First-principles data

| compound | space group | system | method | remark | result |
|---|---|---|---|---|---|
| tetragonal Ru2Al3 | No. 139 | vacancy-mediated migration of Y, Al sublattice, paired with V_Al, rich limits at the elemental references or the onset of spontaneous vacancy formation, other compounds not considered | r²SCAN | this method missed its lab check; an upper bound; diffusion in real samples may be far faster | activation energy of diffusion with equilibrium vacancies, Ru-rich 3.40 eV; activation energy of diffusion with equilibrium vacancies, Al-rich 4.68 eV |
| cubic titanium nitride | No. 225 | vacancy-mediated migration of Ir, N sublattice, paired with V_N, rich limits at the elemental references or the onset of spontaneous vacancy formation, other compounds not considered | RPBE on r2SCAN geometries | the same calculation in r2SCAN missed its lab check; diffusion in real samples may be far faster | activation energy of diffusion with equilibrium vacancies, Ti-rich 2.75 eV; activation energy of diffusion with equilibrium vacancies, N-rich 4.51 eV |
| hexagonal zirconium | No. 194 | vacancy-mediated migration of K, substitutional on the Zr site, paired with V_Zr | r²SCAN | this method missed its lab check on differences between solutes | intrinsic diffusion activation energy (equilibrium vacancies) 2.67 eV; extrinsic diffusion activation energy (fixed vacancy concentration) 0.37 eV |
| RhAl | Pm-3m | Ti migration by the vacancy mechanism, on Al's site, paired with a vacancy of Al, rich limits set by the pure elements or spontaneous vacancies, ignoring other compounds | optB86b-vdW on r2SCAN geometries | the same calculation in r2SCAN missed its lab check; diffusion in real samples may be far faster | activation energy of diffusion with equilibrium vacancies, Rh-rich 2.61 eV; activation energy of diffusion with equilibrium vacancies, Al-rich 4.34 eV |
| TiSi2 | Fddd | Be migration by the vacancy mechanism, on Si's site, paired with a vacancy of Si, axes a < b < c, rich limits set by the pure elements or spontaneous vacancies, ignoring other compounds | r²SCAN | this method missed its lab check; diffusion in real samples may be far faster | activation energy of diffusion with equilibrium vacancies, Ti-rich 2.35 eV; activation energy of diffusion with equilibrium vacancies, Si-rich 3.14 eV |
| hexagonal rhenium | No. 194 | vacancy-mediated migration of Rh, substitutional on the Re site, paired with V_Re | r²SCAN | this method missed its lab check on differences between solutes | intrinsic diffusion activation energy (equilibrium vacancies) 5.30 eV; extrinsic diffusion activation energy (fixed vacancy concentration) 2.05 eV |
| trigonal divanadium nitride | No. 162 | vacancy-mediated migration of Rh, substitutional on the V site, paired with a V vacancy, chemical potentials limited by the elemental phases or spontaneous vacancy formation, competing compounds neglected | r²SCAN | this method missed its lab check; diffusion in real samples may be far faster | activation energy of diffusion with equilibrium vacancies, V-rich 4.97 eV; activation energy of diffusion with equilibrium vacancies, N-rich 3.33 eV |
| cubic tantalum | No. 229 | vacancy-mediated migration of Os, substitutional on the Ta site, paired with V_Ta | PBEsol on r2SCAN geometries | the same calculation in r2SCAN missed its lab check on differences between solutes | intrinsic diffusion activation energy (equilibrium vacancies) 5.20 eV; extrinsic diffusion activation energy (fixed vacancy concentration) 1.92 eV |
| IrSi | Pnma | Pt migration by the vacancy mechanism, on Si's site, paired with a vacancy of Si, axes b < a < c, rich limits set by the pure elements or spontaneous vacancies, ignoring other compounds | optB86b-vdW on r2SCAN geometries | the same calculation in r2SCAN missed its lab check; an upper bound; diffusion in real samples may be far faster | activation energy of diffusion with equilibrium vacancies, Ir-rich 2.48 eV; activation energy of diffusion with equilibrium vacancies, Si-rich 3.77 eV |
| hexagonal ruthenium | No. 194 | vacancy-mediated migration of Sb, substitutional on the Ru site, paired with V_Ru | RPBE on r2SCAN geometries | the same calculation in r2SCAN missed its lab check on differences between solutes | intrinsic diffusion activation energy (equilibrium vacancies) 4.32 eV; extrinsic diffusion activation energy (fixed vacancy concentration) 1.67 eV |
| cubic ruthenium aluminide | No. 221 | vacancy-mediated migration of Au, initial Au substitution on the Al sublattice with an Al vacancy, most stable pair places Au on a Ru site, chemical-potential bounds set by the pure elements or zero vacancy formation energy, no other compounds considered | r²SCAN | this method missed its lab check; a structure wasn't relaxed in its final electronic state; the lowest pair isn't fully relaxed; a lower, disordered structure isn't counted; an upper bound; the vacancy wasn't relaxed in its final electronic state; diffusion in real samples may be far faster | activation energy of diffusion with equilibrium vacancies, Ru-rich 5.30 eV; activation energy of diffusion with equilibrium vacancies, Al-rich 6.72 eV |
| hexagonal palladium silicide | No. 189 | vacancy-mediated migration of Cd, Pd sublattice, paired with V_Pd, rich limits at the elemental references or the onset of spontaneous vacancy formation, other compounds not considered | RPBE on r2SCAN geometries | the same calculation in r2SCAN missed its lab check; diffusion in real samples may be far faster | activation energy of diffusion with equilibrium vacancies, Pd-rich 2.46 eV; activation energy of diffusion with equilibrium vacancies, Si-rich 1.46 eV |
| hexagonal tantalum nitride | No. 189 | vacancy-mediated migration of Sc, Ta sublattice, paired with V_Ta, rich limits at the elemental references or the onset of spontaneous vacancy formation, other compounds not considered | r²SCAN | this method missed its lab check; may not be converged with the cell's size; diffusion in real samples may be far faster | activation energy of diffusion with equilibrium vacancies, Ta-rich 7.03 eV; activation energy of diffusion with equilibrium vacancies, N-rich 4.33 eV |
| NbSi2 | P6222 | Mo migration by the vacancy mechanism, on Nb's site, paired with a vacancy of Nb, rich limits set by the pure elements or spontaneous vacancies, ignoring other compounds | r²SCAN | this method missed its lab check; an upper bound; diffusion in real samples may be far faster | activation energy of diffusion with equilibrium vacancies, Nb-rich 8.95 eV; activation energy of diffusion with equilibrium vacancies, Si-rich 7.35 eV |
| hexagonal niobium nitride | No. 187 | vacancy-mediated migration of Be, Nb sublattice, paired with V_Nb, rich limits at the elemental references or the onset of spontaneous vacancy formation, other compounds not considered | RPBE on r2SCAN geometries | the same calculation in r2SCAN missed its lab check; diffusion in real samples may be far faster | activation energy of diffusion with equilibrium vacancies, Nb-rich 4.39 eV; activation energy of diffusion with equilibrium vacancies, N-rich 2.48 eV |
| hexagonal Ti2AlN | No. 194 | vacancy-mediated migration of Rh, substitutional on the Al site, paired with V_Al | optB86b-vdW on r2SCAN geometries | the same calculation in r2SCAN missed its lab check; diffusion in real samples may be far faster | activation energy of diffusion with equilibrium vacancies, referenced to bulk Al 3.97 eV |